First-principles data

hybrid DFT (HSE06) predicts that Pb₅SnS₆ [P2/m, monoclinic] has a mean distance from S to its 6 nearest neighbours of 2.971 Å.